Calculated properties

The (101) surface of ScCoSn (Pnma) was studied in BEEF-vdW, on RPBE's structures, where its adsorption energy ΔE_N calculated with the BEEF-vdW functional equals -0.91 eV. Within BEEF-vdW, on RPBE's structures, a (011) slab of LaZn2 (#74) is found to have an adsorption energy ΔE_N calculated with the BEEF-vdW functional of -1.22 eV.